Calculated properties

## ordered Sn1.5Ge3.5C in Cm, No. 8
PBEsol results
calculated energy gap: 0.0 eV

## ordered CaSrSi0.5Ge0.5 in P-4m2, No. 115
TM results
calculated energy gap: 0.4 eV

## ordered Cd0.25Zn0.5Hg0.25Se0.75Te0.25 in Cm, No. 8, Cm-type order, 67% pairs of dissimilar atoms
HSE06 results
calculated energy gap: 1.1 eV

## Sr2ScTaO6 in P4/mmm, No. 123, [001] axis strained uniaxially by +1.5%
PBEsol results
calculated energy gap: 1.4 eV

## BeMg3S2Te2 in R3m, No. 160
PBEsol results
calculated energy gap: 1.4 eV

## Si7Ge2Sn5 in R3m, -1.6% biaxial strain in the (10-10) plane
WC results
calculated energy gap: 0.0 eV

## Ca5Mg in C2/m, No. 12
HSE06 results
remark: doubtful: it relaxed to a cell whose proportions differ from the given one's by over 8%
calculated energy gap: 0.0 eV

## BaCu2O2 in I4_1/amd, No. 141, [001] axis strained uniaxially by +2%
HSE06 results
calculated energy gap: 2.9 eV

## Hf2C3 in Cmcm, No. 63
MS-PBEl results
calculated energy gap: 0.0 eV

## NbPt5Zn2 in I4/mmm, -3% biaxial strain in the (001) plane, other dimensions held
PBEsol results
calculated energy gap: 0.0 eV

## Hf2PtS2Se4 in Cm, No. 8, [001] axis strained uniaxially by +2%
evGW0@r2SCAN results
calculated energy gap: 1.8 eV

## NbTeSe in P-3m1, No. 164
vdW-DF-cx results
calculated energy gap: 0.0 eV

## TiSnPtSe6 in R3, No. 146, in the unit cell of TiSnPtS6
LDA results
calculated energy gap: 0.0 eV

## TiTaO4 in C2/m, No. 12
HSE06 results
calculated energy gap: 0.7 eV

## CsHgInF6 in P312
SCAN results
calculated energy gap: 3.7 eV

## Ga4AlPN6 in R3, No. 146, in the unit cell of Ga4AlBN6
DD-RSH-CAM results
calculated energy gap: 2.8 eV

## PdO2F2 in P-1, No. 2
DD-RSH-CAM results
calculated energy gap: 3.3 eV

## ordered Rb1.5K0.5ZnPb in Pm, No. 6, -1.5% isotropic strain within the (001) plane
GLLB-SC results
calculated energy gap: 1.1 eV

## NiAg8 in I4/mmm, +2.25% shear strain between [001] and [100]
r2SCAN results
calculated energy gap: 0.0 eV

## Zr2MnRh in Cmmm, No. 65
PBEsol+DMFT results
calculated energy gap: 0.0 eV

## LaYNi4Ga2 in P-6m2, No. 187
HSE12s results
calculated energy gap: 0.0 eV

## ordered Ba0.5Sr0.5SnCl6 in R-3m, No. 166
PBEsol results
calculated energy gap: 2.3 eV

## HfSe in P6_3/mmc, No. 194, in the unit cell of TiSe
PBEsol results
calculated energy gap: 0.0 eV

## CrPt9Au2 in P4/mmm
HISS results
calculated energy gap: 0.0 eV

## Cu2GePbP4 in I-4, No. 82
PBEsol results
calculated energy gap: 0.0 eV

## TiSOCl6 in P-1, No. 2, -1% isotropic strain within the (001) plane
r2SCAN+rVV10 results
calculated energy gap: 2.7 eV

## LaMn2Al5 in I4/mmm
PBEsol results
calculated energy gap: 0.0 eV

## Ga4NP2As in P3m1, No. 156, P3m1-type order, 30% pairs of dissimilar atoms
rMS-RPBEl results
calculated energy gap: 0.0 eV

## SrCaZnP2 in Cmc2_1, No. 36, under biaxial strain of -3% in the (001) plane, other dimensions fixed
HSE06 results
calculated energy gap: 1.6 eV

## MnSnGe in I4mm, No. 107, parallel spin configuration
LDA results
calculated energy gap: 0.0 eV

## CrWB8 in Pmn2_1, No. 31, at a pressure of 8 GPa
vdW-DF-cx results
calculated energy gap: 0.0 eV

## KAgCl3 in C2/c, No. 15
rSCAN results
calculated energy gap: 0.0 eV